Computed values

otherwise H-covered AlN(0001), reaction H2(g) + Cl* → H* + HCl(g) (exchange with a surface group; the molecule's H atom bonds to the surface group's Cl atom, and the rest of the molecule stays on the surface) at a surface Al atom, H on three top atoms in four, a neighbouring Al bears H, 1.00 nm² cell by HSE06-D3(BJ)//r²SCAN+rVV10 (remark: not checked against measurements) => reaction energy from separated reactants to separated products 1.60 eV
alpha-arsenic triselenide, copper at an interstitial site (Cu_{i}), chemical potentials referenced to the elemental phases by r²SCAN+rVV10 with HSE06 band edges (remark: a lower state may be missing; not checked against measurements) => formation energy (EF = Eg/2) 0.28 eV, favored charge state for the Fermi level at the gap center 1 e
amorphous SiO2 surface bearing 4.1 OH groups per nm², reaction MeSO3H → O3SMe* + H* (by O-H scission, opening one of the surface's Si-O bonds; MeSO3H = methanesulfonic acid), simulation cell cross-section 1.45 nm² by r²SCAN+rVV10 (remark: this method missed its lab check on barriers; a lower path may exist; one patch of a glass that a learned potential made; the slab has a lower form) => transition-state energy relative to the adsorbed state 1.22 eV, ETS relative to the separated reactants -0.02 eV
gaseous Si(vinyl)(OMe)3 by PBE0-D3(BJ) => d(Si-C), centre to ligand 1.846 Å, minimum Si-O distance from the central atom to a ligand 1.627 Å, maximum Si-O distance between the central atom and its ligands 1.638 Å, central Si atomic charge from intrinsic atomic orbitals 1.68 e, Bader charge of the central Si atom 3.18 e
SiH3SiH adsorbed on Si-terminated IrSi(011) (axes b < a < c) by RPBE//rev-vdW-DF2 (remark: the same calculation in rev-vdW-DF2 missed its lab check; some starts fell apart, so it may be short-lived) => E_form using SiH4 gas and H2 gas as references -0.77 eV
4H-silicon carbide, complex of a silicon vacancy and fluorine at an interstitial site (V_{Si}–F_{i}), 4H polytype, charge -1, spin 1, on the hexagonal site of Si, about Cs symmetry, nucleus: C with 4 Si at 1.87 to 1.90 Å, 2.89 Å from the atom with the most spin, mean of 2 alike by HSE06 => isotropic ¹³C hyperfine coupling constant 7.33 MHz, axial component b of the carbon-13 hyperfine tensor (A∥ = a + 2b) 1.47 MHz, spin-up minus spin-down electron count in the atom's Voronoi cell 0.026 electrons, PAW-sphere s spin population of the atom 0.003 electrons, Np↑ − Np↓ in the atom's PAW sphere 0.014 electrons
gas-phase dissociation AlMe2(SMe) → AlMe(SMe) + CH3 by PBE0-D3(BJ)//ωB97X-D3(BJ) (remark: not checked against measurements) => bond dissociation energy at 0 K 3.34 eV
gas-phase dissociation Co(SiH3)(CO)2⁺ (rearranged) → Co(SiH3)(CO) + CO⁺ by ωB97M-V//ωB97X-D3(BJ) (remark: not checked against measurements) => reaction energy for dissociation at 0 K 7.97 eV
gaseous WO2(NEtMe)2, name: bis(ethylmethylamido)dioxotungsten by binary-encounter-Bethe (BEB) theory on Hartree-Fock orbitals with an ωB97M-V threshold (remark: not checked against measurements; Hartree-Fock's electronic state may differ from DFT's) => maximum total electron-impact ionization cross section 25.8 Å², electron kinetic energy at the ionisation cross-section peak (E_peak) 82 eV
amorphous HfO2 surface bearing 6.7 OH groups per nm², reaction O-H* + Hf(NMe2)4 → O-Hf(NMe2)3* + HNMe2 (Hf(NMe2)4 = tetrakis(dimethylamido)hafnium) at a full inhibitor layer of ethanol (bound by EtOH + OH* → C2H5O* + H2O; 5.9 per nm²), less one molecule per cell,, simulation cell cross-section 1.19 nm² by rev-vdW-DF2//r²SCAN+rVV10 (remark: not checked against measurements; one patch of a glass that a learned potential made; the separated products may be too high) => reaction energy from the separated reactants to the separated products 0.17 eV
In–Pt pair (neutral atoms, isolated), energies in the center-of-mass system, collision at zero impact parameter, lowest state found by scalar-relativistic MP2 (remark: not checked against measurements; lacks spin-orbit coupling, which matters here) => distance of closest approach at 1 eV 1.896 Å, distance of closest approach at 3 eV 1.836 Å, distance of closest approach at 10 eV 1.698 Å, distance of closest approach at 30 eV 1.510 Å, distance of closest approach at 100 eV 1.254 Å, distance of closest approach at 300 eV 1.004 Å
SiMe3(OMe) adsorbed on bare anatase TiO2(101), intact molecule, surface coverage 0.86 nm^-2 by RPBE-D3//r²SCAN+rVV10 (remark: not checked against measurements) => adsorption energy (negative if bound) -0.99 eV
aqueous cleavage of the Si-N bond of SiF3-NHSiH3 (a cluster model of silicon nitride) by NH2OH (by its O), with 3 extra explicit water molecules and 1 M etchant, via an associative route by ωB97M-V/SMD//B3LYP-D4 (remark: this method missed its lab check; another path, with a much lower barrier, may be taken instead; ωB97M-V's Si-N barriers are far below those from measured etch rates) => gas-phase electronic contribution to the activation free energy at 25 °C 67.8 kJ mol⁻¹, ΔΔG‡_solv (continuum model, 25 °C) -33.2 kJ mol⁻¹, zero-point vibrational energy (ZPVE) contribution to the Gibbs energy of activation at 25 °C -1.6 kJ mol⁻¹, thermal enthalpy correction to ΔG‡ (excluding ZPE) at 25 °C -0.8 kJ mol⁻¹, entropic barrier −TΔS‡ at 25 °C 2.2 kJ mol⁻¹
oxidation of the Si-Si bond in the SiGe cluster model Si(GeH3)(SiH3)(OH)-SiH3 by aqueous H2O2, 3 more waters included explicitly, 1 mol dm⁻³ etchant, oxidation proceeds stepwise by ωB97M-V/SMD//B3LYP-D4 (remark: this method missed its lab check; the change with temperature is unreliable) => Gibbs free energy barrier at 80 °C (largest rise from the reactants or any preceding minimum) 117.6 kJ mol⁻¹, decadic logarithm of the Eyring–Polanyi rate per bond in s⁻¹ at 80 °C with etchant at 1 mol dm⁻³ -4.5
ZnO (zinc oxide), complex of oxygen-site fluorine and oxygen-site nitrogen (F_{O}–N_{O}), charge 0, Cs symmetry, local vibrational mode: the 2nd highest of 4 by RPBE at r²SCAN's lattice (remark: its lab check passed, but had no case like this) => ω_harm (72-site cell, 1 k-point) 652 cm⁻¹
amorphous multicomponent oxide with In, Ga and Zn cations in a mole ratio of 4:2:3, O atom (bonded to 1 In and 2 Ga; 2.95 Å from the defect) at interstitial H (charge -1; as H on metal; nearest metals In at 2.0 Å, In at 2.0 Å, In at 2.3 Å, Zn at 3.0 Å and Zn at 3.0 Å) by r2SCAN (remark: not checked against measurements; a learned potential made the glass; usually not the lowest form at this charge; includes a lasting rearrangement of the glass; without the cell's charged background, about 0.2 eV higher per unit of positive charge; with the core hole its sign may differ) => O 1s BE shift (initial state only) vs. mean O BE of the defect-free film 0.19 eV, initial-state O 1s core-level binding energy shift relative to the same atom in the defect-free structure -0.14 eV
cubic CoAl (cobalt aluminide) (Pm-3m, no. 221), randomly placed Co vacancies, 12% of Co sites, equivalent to 6.1 per 100 total lattice sites, no thermal vibrations, isotropic average by LDA + Kubo-Greenwood on PBEsol geometries (remark: not checked against measurements; over 15% unsure, as the sampled cells differ) => ρ0 75.0 uOhm cm, ρ_res/c (c = defect concentration) 12 μΩ cm per % of sites
Mo2C (Pbcn), W migration by the vacancy mechanism, on Mo's site, paired with a vacancy of Mo, axes a < c < b by optB86b-vdW on r²SCAN geometries (remark: not checked against measurements) => binding energy of the solute–vacancy pair (positive values mean binding) 0.05 eV
zinc blende GaN with compensating cation and N vacancies on 2.08% and 2.08% of their respective sites, Ga47N47 supercell, cell shape and volume relaxed to zero stress by HSE06 on r²SCAN+rVV10 geometries (remark: not checked against measurements) => VBM position with the wurtzite VBM as zero, anion-aligned 0.06 eV, shift of the conduction band minimum from its wurtzite-phase value, referenced to the anions -0.85 eV
hydroxylated α-Al2O3(0001) with 15.3 bridging OH/nm², reaction O-H* + O-TiCl3* → (O)2TiCl2* + HCl (later ligand exchange; following O-H* + TiCl4 → O-TiCl3* + HCl; the grafted Ti is bonded to one O and two OH of the surface), periodic surface cell, 1.37 nm² by transition-state theory on rev-vdW-DF2//r²SCAN+rVV10 (remark: r2SCAN+rVV10 missed its lab check on barriers; the products lie above the transition state) => log10 of the rate constant in s⁻¹ at 100 °C 1.2, log10 of the rate constant in s⁻¹ at 200 °C 3.6, log10 of the rate constant in s⁻¹ at 300 °C 5.3, log10 of the rate constant in s⁻¹ at 400 °C 6.4
Si(110) surface with each topmost Si atom bonded to one H atom, etch step (*Si)(*SiH)SiF2 + HF(g) + H2O(g) → (*SiH)SiF3 + *SiH + H2O(g) (HF breaking the Si-Si back bond, with H2O as the proton's relay; once the site has reacted with 1 HF), supercell cross-section 1.25 nm² by r²SCAN+rVV10 (remark: its k-points omit Γ, so the gap may be too wide) => position of the slab's highest filled level prior to reaction, with the vacuum level set to zero -5.50 eV, energy of the lowest unoccupied state of the initial slab, referenced to vacuum -3.45 eV, position of the slab's highest occupied electronic level after the step and loss of any gaseous product (vacuum level set to zero) -5.77 eV, vacuum-referenced energy of the slab's lowest unoccupied state after reaction and desorption of any volatile product -3.66 eV
amorphous InGaZnO4, Zn atom (bonded to 6 O; to 4 O without the defect; 2.45 Å from the defect) at interstitial H (charge +1; as a hydroxyl; nearest metals Zn at 2.5 Å, Zn at 2.5 Å, In at 2.6 Å, In at 2.8 Å and In at 3.1 Å) by r2SCAN (remark: not checked against measurements; a learned potential made the glass; includes a lasting rearrangement of the glass; without the cell's charged background, about 0.2 eV higher per unit of positive charge; with the core hole its sign may differ) => Zn 1s BE shift (initial state only) vs. mean Zn BE of the defect-free film -0.03 eV, initial-state Zn 1s core-level binding energy shift relative to the same atom in the defect-free structure 0.13 eV
Ti5Si3 (P63/mcm), W migration by the vacancy mechanism, on Ti's site, paired with a vacancy of Ti, rich limits set by the pure elements or spontaneous vacancies, ignoring other compounds by PBEsol on r²SCAN geometries (remark: the same calculation in r2SCAN missed its lab check; diffusion in real samples may be far faster) => activation energy for diffusion including vacancy formation in the titanium-rich limit 6.06 eV, activation energy for diffusion including vacancy formation in the silicon-rich limit 4.72 eV
the gas-phase reaction SnH3(SiH3) → SnH2(SiH3) + H by ωB97M-V//PBE0-D3(BJ) => bond dissociation enthalpy at 298 K 309.3 kJ mol⁻¹, ΔrG (298 K, 1 bar) 272 kJ mol⁻¹, ΔrG (500 K, 1 bar) 246 kJ mol⁻¹, ΔrG (700 K, 1 bar) 219 kJ mol⁻¹
gaseous IrMeF3, name: trifluoro(methyl)iridium by binary-encounter-Bethe (BEB) theory on Hartree-Fock orbitals with an ωB97M-V threshold (remark: not checked against measurements; Hartree-Fock's electronic state may differ from DFT's; a ground state's spin is unsure) => k_ion (Maxwellian electrons, kBT = 2 eV) 4.3e-17 m³/s, k_ion (Maxwellian electrons, kBT = 3 eV) 5.5e-16 m³/s, k_ion (Maxwellian electrons, kBT = 5 eV) 5.6e-15 m³/s, k_ion (Maxwellian electrons, kBT = 10 eV) 4.2e-14 m³/s
gas-phase dissociative ionization e⁻ + GeCp(OH) → GeCp + OH⁺ + 2 e⁻ by CCSD(T)//ωB97X-D3(BJ) (remark: not checked against measurements) => minimum energy thermochemically required for the reaction at 0 K 17.30 eV
adsorbed Pt cluster of size n = 4 on Ti(0001), lowest total energy among the structures sampled, no cluster-surface reaction by PBEsol (remark: the same calculation in r2SCAN+rVV10 missed its lab check; includes a change of the slab's own moment; a larger cell may hold a lower, longer shape; the program warned about an electronic state; the slab's magnetism may be an artefact) => per-atom dissociation energy of the supported cluster into isolated adatoms -0.06 eV, single-atom removal energy, referenced to an isolated adatom on the surface -0.06 eV, E_f/atom, referenced to the bulk metal -1.44 eV, per-atom atomization energy of the supported cluster, to free atoms and the bare surface 7.85 eV, dissociation energy into adsorbed 2-atom and 2-atom clusters 0.07 eV
slab of GaN with SiO2-covered polar faces, N atom (bonded to 4 Ga at 1.94 to 1.95 Å; 5.9 Å into the GaN from the interface at the N face (000-1) of GaN) in a stack by HSE06 (remark: one small model of the interface) => ground-state intrinsic atomic orbital (IAO) charge on the nitrogen atom -0.86 e
reaction Ta(N(CH3)2)2* + H* → Ta(N(CH3)2)* + HN(CH3)2* on N-terminated ε-TaN(10-11) by rev-vdW-DF2 (remark: this method puts whole depositions too far uphill) => energy of reaction with all species adsorbed separately 1.04 eV
C (Fd-3m), N on C's site next to interstitial H, charge +1, spin 1/2, about C3v symmetry, nucleus: N with 1 H at 1.07 Å and 3 C at 1.49 Å, part of the defect, 2.27 Å from the atom with the most spin by PBEsol on HSE06 geometries => a_iso(¹⁴N) 45.9 MHz, b(¹⁴N) in A∥ = a + 2b 13.7 MHz, ¹⁴N quadrupole coupling constant e²qQ/h -2.81 MHz, spin-up minus spin-down electron count in the atom's Voronoi cell 0.198 electrons
elementary step CH3NH2* → CH3NH* + H* on Si-terminated MoSi2(10-11) (hexagonal phase) by optB88-vdW//rev-vdW-DF2 (remark: the same calculation in rev-vdW-DF2 missed its lab check) => forward barrier Ea,fwd, referenced to the adsorbed reactant 0.92 eV, Ea,app (from the gas-phase reactant) -0.34 eV
cubic Co (cobalt) (Fm-3m, no. 225), fluorine at an interstitial site (F_{i}), FM, other low-energy site, F–Co CN = 6, distance to nearest ideal Co site = 1.78 Å by RPBE => nearest F–Co separation 2.05 Å